According to PBE0-D3(BJ)//ωB97X-D3(BJ), the gas-phase dissociative ionization e⁻ + GaH2 → GaH + H⁺ + 2 e⁻ (remark: not checked against measurements) has a minimum energy thermochemically required for the reaction at 0 K of 15.31 eV.
At the ωB97M-V//ωB97X-D3(BJ) level, e + AlCl2(NC4H8) → NC4H8 + AlCl2+ + 2e (dissociative ionization, gas phase) (ligand: pyrrolidino) (remark: not checked against measurements) shows a minimum energy thermochemically required for the reaction at 0 K of 11.74 eV.
According to ωB97M-V//ωB97X-D3(BJ), the gas-phase dissociative ionization e⁻ + MoCl5(SMe2) → MoCl5⁺ + Me2S + 2 e⁻ (remark: not checked against measurements) has a minimum energy thermochemically required for the reaction at 0 K of 10.29 eV.
At the B2GP-PLYP-D3(BJ)//ωB97X-D3(BJ) level, e + Ga(SiH3)3 → SiH3 + Ga(SiH3)2+ + 2e (dissociative ionization, gas phase) (remark: not checked against measurements) shows a minimum energy thermochemically required for the reaction at 0 K of 8.95 eV.
At the ωB97M-V//ωB97X-D3(BJ) level, the Br-loss channel forming TeBr3⁻ in DEA to gaseous TeBr4 (remark: not checked against measurements) shows a minimum energy thermochemically required for the reaction at 0 K of -2.13 eV.
At the ωB97M-V//ωB97X-D3(BJ) level, the gas-phase ion-pair formation e⁻ + CH2=CMeCOOMe → CH3OC(O)CCH2⁺ (rearranged) + CH3⁻ + e⁻ (parent molecule: methyl methacrylate) (remark: not checked against measurements) shows a minimum energy thermochemically required for the reaction at 0 K of 12.34 eV.
At the r2SCAN-D4//ωB97X-D3(BJ) level, F-atom loss on electron ionization of gaseous WF5Cl (products: WF4Cl⁺ + F + 2 e⁻) (remark: not checked against measurements) shows a minimum energy thermochemically required for the reaction at 0 K of 13.57 eV.
According to PBE0-D3(BJ)//ωB97X-D3(BJ), the process NbI4(g) + e⁻ → NbI3(g) + I⁺(g) + 2e⁻ (remark: not checked against measurements; includes a large, rough spin-orbit shift) has a minimum energy thermochemically required for the reaction at 0 K of 13.22 eV.
According to r2SCAN-D4//ωB97X-D3(BJ), ion-pair production in the gas phase (e + SnH3(SiH3) → SiH3⁺ + SnH3⁻ + e) (remark: not checked against measurements) has a minimum energy thermochemically required for the reaction at 0 K of 9.14 eV.
According to r2SCAN-D4//ωB97X-D3(BJ), the gas-phase dissociative electron attachment e⁻ + SiMe3(dmae) → SiMe3 + dmae⁻ (dmae: 2-dimethylaminoethoxo) (remark: not checked against measurements) has a minimum energy thermochemically required for the reaction at 0 K of 2.99 eV.
At the CCSD(T)//ωB97X-D3(BJ) level, the dissociative (e,2e) ionization of gas-phase TeH(SH) to SH⁺ and neutral TeH (remark: not checked against measurements) shows a minimum energy thermochemically required for the reaction at 0 K of 12.41 eV.
According to PBE0-D3(BJ)//ωB97X-D3(BJ), the O⁻ + RhI⁺ ion-pair channel of gas-phase RhOI under electron impact (remark: not checked against measurements; includes a large, rough spin-orbit shift; a ground state's spin is unsure) has a minimum energy thermochemically required for the reaction at 0 K of 10.49 eV.
At the r2SCAN-D4//ωB97X-D3(BJ) level, the gas-phase dissociative ionization e⁻ + Sn(OEt) → Sn⁺ + OEt + 2 e⁻ (remark: not checked against measurements; a structure keeps a stray imaginary mode) shows a minimum energy thermochemically required for the reaction at 0 K of 10.29 eV.
At the r2SCAN-D4//ωB97X-D3(BJ) level, GaCl2⁻ formation through loss of neutral H2O in DEA to gaseous GaCl2(OH2) (remark: not checked against measurements) shows a minimum energy thermochemically required for the reaction at 0 K of -2.31 eV.
At the B2GP-PLYP-D3(BJ)//ωB97X-D3(BJ) level, the gas-phase ion-pair formation e⁻ + VO(OiPr)3 → V(OiPr)3⁺ + O⁻ + e⁻ (remark: not checked against measurements) shows a minimum energy thermochemically required for the reaction at 0 K of 11.57 eV.
At the B2GP-PLYP-D3(BJ)//ωB97X-D3(BJ) level, the gas-phase ion-pair formation e⁻ + Zr(OtBu) → Zr⁺ + OtBu⁻ + e⁻ (remark: not checked against measurements; spin-contaminated; an atom's spin-orbit lowering may be too small) shows a minimum energy thermochemically required for the reaction at 0 K of 9.70 eV.